Computed values

[MACE-MPA-0 (machine-learned potential)] Fe2CoNi in P4/mmm: atomic volume = 11.7 A^3/atom